formula; symmetry; case; method; electronic DOS in a window of about ±0.2 eV centered on the Fermi energy [states/eV per atom]
Ti2NiP; P21/m; (001) surface, 12.9 Å film; DFT-PBEsol; 1.081